First-principles data

With DFT (r2SCAN), we obtain for neutral Cu_{Mo} (next to 9 Al and 3 Cu) in Mo2CuAl9 (P312, trigonal) (36-atom simulation cell) a DOS near EF (about ±0.4 eV) of 0.320 states/eV per atom. With r²SCAN+SOC, we obtain for Hf4CuGaC2 (P-6m2, hexagonal) a DOS near EF (about ±0.4 eV) of 0.446 states/eV per atom. With DFT (r2SCAN), we obtain for Te_{As} in Co3AsO8 (R-3m, rhombohedral) (1/4 substitution) a DOS near EF (about ±0.4 eV) of 0.428 states/eV per atom, a spin polarisation in the vicinity of the Fermi level of -68.42 %, a total spin magnetic moment of the cell of 7 μ_B and a largest single-site spin moment (m_max) of 0.532 μ_B. With hybrid DFT (HSE06), we obtain for In_{Mg} in SrMg2PtGe (I4mm, tetragonal) (1/10 substitution) a DOS near EF (about ±0.4 eV) of 0.324 states/eV per atom.